First-principles data

[DFT (LDA)] Ag6AlIn3 (Cm) (remark: doubtful: it includes the strain energy of another functional's geometry): formation enthalpy = 0.00 eV/atom
[DFT-r2SCAN] WMg6 (Fm-3m): formation enthalpy = 0.36 eV/atom
[WC] HgTe (F-43m): formation enthalpy = -0.16 eV/atom; vs measured: formation enthalpy = -7.6 kcal/mol (298 K)
[vdW-DF3-opt1] MoSeTe (C2/m): formation enthalpy = -0.26 eV/atom
[DFT-PBEsol] Al2SSeTe (P1), ordered P1 structure with 52% unlike-atom pairs (remark: doubtful: it relaxed to a cell whose proportions differ from the given one's by over 8%): formation enthalpy = -0.71 eV/atom
[DFT-r2SCAN] InSb (Pmna): formation enthalpy = 0.09 eV/atom; vs measured: InSb (cubic, F-43m): formation enthalpy = -30.5 kJ/mol, or -0.158 eV/atom (298 K)
[PET-OMat-S (machine-learned potential)] Co3AuNi4 (Cm): formation enthalpy = 0.11 eV/atom
[AM05] HfPd2In (P4/mmm) (remark: doubtful: it includes the strain energy of another functional's geometry): formation enthalpy = -0.66 eV/atom
[vdW-DF-cx] Hf2ZrSiS8 (P-42m) (remark: doubtful: it includes the strain energy of another functional's geometry): formation enthalpy = -1.38 eV/atom
[DFT (LDA)] Cd2ZnSe2Te (I-4m2): formation enthalpy = -0.49 eV/atom
[MS1] Pt2NiSn (P4/mmm) (remark: doubtful: it includes the strain energy of another functional's geometry): formation enthalpy = -0.38 eV/atom
[PET-MAD-S 1.6 (machine-learned potential)] MgSn2Sb2 (Cmc21): formation enthalpy = -0.02 eV/atom
[DFT-PBEsol] Zr3Pt3Ge2Si (P-62m): formation enthalpy = -1.07 eV/atom
[DFT-HSE06] Y2SnC (P63/mmc): formation enthalpy = -0.68 eV/atom
[WC] Ti4TaAl5 (P4/mmm) (remark: doubtful: it includes the strain energy of another functional's geometry): formation enthalpy = -0.38 eV/atom
[DFT-r2SCAN] Sb3Al5PAs7 (R3m): formation enthalpy = -0.26 eV/atom